1. La6PS5 in C2/m, monoclinic, (010) facet, thickness t = 18.6 Å: PBEsol electron work function 2.3 eV
2. Al4NP2As in Cm, monoclinic, neutral antisite N on the As sublattice, 32-site supercell, all Δμ = 0 relative to the elemental phases: PET-OMat-S (machine-learned potential) formation energy E_f -0.1 eV
3. intermetallic Fe3Ir in R-3m, rhombohedral: r²SCAN density of states within about 0.4 eV of the Fermi energy 0.473 states/eV per atom, spin polarization ratio near the Fermi energy -24.31 %, maximum atom-resolved spin moment 3.006 Bohr magnetons
4. intermetallic VAu in P2_1/m, monoclinic, (010) facet, thickness t = 4.1 Å: PBEsol+DMFT highest long-lived on-site d-electron moment in the paramagnetic (PM) phase 0.214 Bohr magnetons, largest instantaneous d-shell moment m_inst 1.911 Bohr magnetons, m*/m_band 1.249